## K₂RbP [Fm3̄m]
HSE06 results
ΔEf: -0.18 eV per atom

## GaSc2AlN4 [Pmmm]
RPA@r2SCAN results
ΔEf: -1.32 eV per atom

## K₃Cs₃Br₂ClI₃ [Cm]
LDA results
remark: doubtful: it includes the strain energy of another functional's geometry
ΔEf: -1.89 eV per atom

## NbCsOBrCl₃ [P1]
TPSS results
remark: doubtful: it includes the strain energy of another functional's geometry
ΔEf: -1.70 eV per atom

## Y₂O₂BrI [P4mm]
r2SCAN+D3(BJ) results
ΔEf: -3.27 eV per atom

## GaCuMg₂S₄ [I4̄2m]
MS2 results
ΔEf: -1.06 eV per atom

## CdSnSe₂ [P6₃mc]
r2SCAN+rVV10 results
ΔEf: -0.48 eV per atom

## CdSn [Pm-3m]
vdW-DF3-opt2 results
ΔEf: 0.08 eV per atom

## HfSc₃N₄ [Cmmm]
MS1 results
ΔEf: -2.01 eV per atom

## RhScLiSb [F4̄3m]
r²SCAN results
ΔEf: -0.95 eV per atom

## α-platinum dioxide [P3̄m1]
LDA results
ΔEf: -0.81 eV per atom
measured: PtO2 (phase not stated): formation enthalpy -133.98 kJ/mol (298 K)

## Rb2LuScS4 [P2/m]
r²SCAN results
ΔEf: -2.07 eV per atom